First-principles data

Task: estimate the RPBE result for ordered Si0.5Sn0.5 (Pm-3m) (remark: doubtful: it includes the strain energy of another functional's geometry).
Answer: structural energy difference relative to the P-3m1 form 316.0 meV/atom